Si₁₀TaV₂W₂ (space group I4/mmm) was studied in PET-MAD-S 1.6 (machine-learned potential), where its bulk modulus B equals 188 GPa.
Within MACE-MPA-0 (machine-learned potential), NbSbZr (space group Pnma) is found to have a bulk modulus B of 155 GPa.
Within DFT-PBEsol, GaHKP (space group P3m1) is found to have a bulk modulus B of 39 GPa.
Within Stillinger-Weber (force field), Cd4HgSTe4 (space group R3m) is found to have a bulk modulus B of 46 GPa.